Simulation summary

Q: What does DFT-r2SCAN give for Rh2CdHg3 in Cmmm?
A: The lowest optical phonon at the zone centre (negative if imaginary) is 57.46 cm⁻¹.